With r²SCAN+rVV10, we obtain for trigonal Hf1 S6 Ti1 Zr1 (#156) (remark: doubtful: it includes the strain energy of another functional's geometry) a formation energy per atom of -1.75 eV per atom.